Simulation summary

| compound | symmetry | case | theory | remark | result |
|---|---|---|---|---|---|
| ordered NiGe0.25Si0.75 (100) surface | P21/m | outermost layer half a plane of Ni, subsurface 2 Si | r2SCAN meta-GGA | - | surface energy σ 2.3 J/m^2 |
| CdZn3Se4 | Amm2 | Se on Cd's site, in the growth that favours it most | r2SCAN+rVV10 with HSE06 band edges | further charges may be stable | charge-state +2 formation energy (E_F at the VB maximum) 0.75 eV; charge-state +1 formation energy (E_F at the VB maximum) 0.97 eV; charge-state 0 formation energy (E_F at the VB maximum) 1.49 eV; charge-state -1 formation energy (E_F at the VB maximum) 3.25 eV; charge-state -2 formation energy (E_F at the VB maximum) 4.91 eV |